Calculated properties

| formula | symmetry | system | theory | remark | bulk modulus [GPa] | lab value |
|---|---|---|---|---|---|---|
| Mn5Fe | No. 65 | - | MEAM (force field) | - | 141 | - |
| Co3Ni | No. 12 | - | EAM (force field) | - | 177 | - |
| SrPd2Ga | No. 59 | - | MACE-MPA-0 (machine-learned potential) | - | 43 | - |
| RbZnAs | P63/mmc | - | PET-MAD-S 1.6+D3(BJ) (machine-learned potential) | - | 36 | - |
| CdZn5Se3S3 | No. 146 | 1 + 1 superlattice | PET-OMAD-S (machine-learned potential) | - | 65 | - |
| Rh2Cu3Ni3 | Pmmm | 1 + 1 superlattice | PET-OMat-S (machine-learned potential) | - | 181 | - |
| Sc2AlGaN4 | Pm | 1 + 1 superlattice | DFT (PBEsol) | - | 149 | - |
| Pt2NiGa | I4/mmm | - | DFT (PBEsol) | - | 232 | - |
| BaNiPdGa | No. 11 | 2 + 2 superlattice | SevenNet-0 (machine-learned potential) | - | 53 | - |
| Fe2Co4ZnSi | No. 123 | 1 + 1 superlattice | DFT-LDA | - | 246 | - |
| AlB2-type YB2 | No. 191 | - | DFT (PBEsol) | - | 173 | - |
| HfZrRh2Pd2Ag2 | Pmmm | 1 + 1 superlattice | PET-OMAD-S (machine-learned potential) | - | 176 | - |
| In2H2SeS | No. 2 | 2 + 2 superlattice | PET-OMAD-S+D3(BJ) (machine-learned potential) | doubtful: it relaxed to a cell whose proportions differ from the given one's by over 8% | 19 | - |
| WRh2Co | Ama2 | - | SevenNet-0 (machine-learned potential) | - | 258 | - |
| AcHClI | No. 160 | - | rVV10 | - | 26 | - |
| AgHgAlGaO4 | No. 156 | 1 + 1 superlattice | SevenNet-l3i5 (machine-learned potential) | - | 129 | - |
| InAl2PSb2 | No. 44 | - | PET-OMat-S (machine-learned potential) | - | 52 | - |
| 1T-TaSe2 | - | - | rev-vdW-DF2 | - | 43 | TaSe2 (phase not stated): bulk modulus 44 GPa |
| MoW | No. 123 | 3 + 3 superlattice | EAM (force field) | - | 289 | - |
| YGaGe2 | No. 123 | - | DFT (PBEsol) | - | 81 | - |
| CaMgGeSiN4 | No. 82 | 1 + 1 superlattice | PET-OMat-S (machine-learned potential) | - | 126 | - |
| Ca2MoSeO8 | P2/c | 2 + 2 superlattice | PET-OMat-S+D3(BJ) (machine-learned potential) | - | 82 | - |
| Zn2TeSe | No. 122 | - | Stillinger-Weber (force field) | - | 75 | - |
| Fe2Co2Ni3Pd3 | No. 7 | 2 + 2 superlattice | SevenNet-l3i5 (machine-learned potential) | - | 153 | - |
| NiSiGe | No. 123 | 2 + 2 superlattice | HSE06 hybrid DFT | - | 137 | - |
| AlGaN2 | No. 156 | 3 + 3 superlattice | r2SCAN meta-GGA | - | 205 | - |
| AgInSeS | Pm | 1 + 1 superlattice | MACE-MPA-0 (machine-learned potential) | - | 40 | - |
| CaPd2GeSi | No. 107 | - | MACE-MPA-0 (machine-learned potential) | - | 88 | - |
| FeCoRuGe | No. 216 | 1 + 1 superlattice | DFT (PBEsol) | - | 228 | - |
| Hg2BiSbAs2 | Pm | 1 + 1 superlattice | PET-OMAD-S (machine-learned potential) | - | 24 | - |
| ZrHfSi2 | No. 31 | - | PET-MAD-S 1.6 (machine-learned potential) | - | 134 | - |
| Zn2GaMg | No. 12 | - | MACE-MPA-0 (machine-learned potential) | - | 53 | - |